Simulation summary

crystal; symmetry; case; theory; maximum power factor divided by relaxation time at room temperature [×10¹⁰ W/(m K² s)]; maximum power factor divided by relaxation time at 600 K [×10¹⁰ W/(m K² s)]; maximum power factor divided by relaxation time at 900 K [×10¹⁰ W/(m K² s)]
orthorhombic WGe2 (tungsten digermanide); Pnma; electrons as charge carriers; HSE06 with spin–orbit coupling; 2.7; 8.3; 14
monoclinic PtN2S2; C2/m; electrons as charge carriers; r2SCAN with spin–orbit coupling; 76; 120; 130